Compound  Space group  System  Theory  Result
CdZn3STe3  Pmm2, #25  -  r2SCAN meta-GGA  lattice constant a 4.263 Å; lattice constant b 8.642 Å; lattice constant c 5.980 Å
aluminum hafnium zirconium carbide Al4Hf2ZrC6  R-3m, #166  -  HISS  density of states within about 0.4 eV of the Fermi level 0.087 states/eV per atom
francium potassium chloride FrKCl2  R-3m, #166  (11-20) slab, 4.7 Å film  HSE12s+SOC  electron affinity 1.25 eV
cesium palladium telluride Cs2PdTe2  Pbam, #55  -  AM05  volume 37.9 Å³ per atom
Fe11Si5  Pm-3m  Li substituting for Fe (next to 8 Fe), 1 in 22  r2SCAN meta-GGA  density of states within about 0.4 eV of the Fermi level 0.686 states/eV per atom; spin polarisation near the Fermi level 15.92 %; net spin moment of the cell 19.98 μB; largest spin moment on one atom 2.809 μB
Ba2SrZn  P4mm  -  MACE-MPA-0 (machine-learned potential)  elastic constant C44 9.51 GPa; Poisson's ratio (Hill average) 0.282; longitudinal speed of sound in a polycrystal 2.445 km/s; transverse speed of sound in a polycrystal 1.348 km/s; elastic Debye temperature 125.0 K
intermetallic Zr3RuFe2  P4/mmm, #123  neutral V_Zr defect (8-fold site), 24-atom cell  HISS  density of states within about 0.4 eV of the Fermi level 0.343 states/eV per atom; spin polarisation near the Fermi level 18.40 %; net spin moment of the cell 13 μB; largest spin moment on one atom 2.558 μB
(111)-oriented cubic Cs2HfBr6 surface  -  6.2 Å film  HSE06 hybrid DFT  surface energy 0.05 J/m²
zirconium tin oxide Zr6Sn2O  P4/mnc, #128  Hf_Zr defect (13-fold site), 1 in 24  DFT (PBEsol)  density of states within about 0.4 eV of the Fermi level 0.700 states/eV per atom
(0001)-oriented intermetallic Zn2Al3 surface  P-3m1, #164  11.5 Å film  HSE06 hybrid DFT  work function 3.90 eV
K2OsBr6  C2/m  (110) surface, 11.7 Å film  DFT (PBEsol)  density of states within about 0.2 eV of the Fermi level 0.595 states/eV per atom; spin polarisation near the Fermi level -99.45 %; largest spin moment on one atom 1.268 μB
scandium manganese arsenide Sc6MnAs2  P-62m, #189  (10-10) slab, 18.7 Å film  HSE06 hybrid DFT  work function 2.86 eV
GeSbSe3  R-3, #148  -  rev-vdW-DF2  bulk modulus 29 GPa
CaNb3O6  Immm  -  r²SCAN+D3(BJ)-ATM  density of states within about 0.4 eV of the Fermi level 0.332 states/eV per atom
Pt  I4/mmm, #139  -  r²SCAN+SOC  density of states within about 0.4 eV of the Fermi level 1.376 states/eV per atom
strontium iridium silicide SrIr2Si2  P4/nmm, #129  (100) slab, 6.2 Å film  HSE06 hybrid DFT  theoretical band gap 0.00 eV